Calculated properties

[ωB97X-D3(BJ)] exchange reaction WOF4(g) + TiCl4(g) → WOClF3(g) + TiCl3F(g): d(W-F) for the reacting bond of reactant 1 = 1.85 Å, Mayer bond index for the W-F bond that reacts in the first reactant = 1.02, Hirshfeld atomic charge on tungsten in reactant 1 = 1.01 e, R_Ti–Cl (reacting bond in reactant 2) = 2.16 Å, BO_Mayer(Ti–Cl) of the reacting bond in reactant 2 = 1.20, Hirshfeld charge at the Ti center of the second reactant = 0.42 e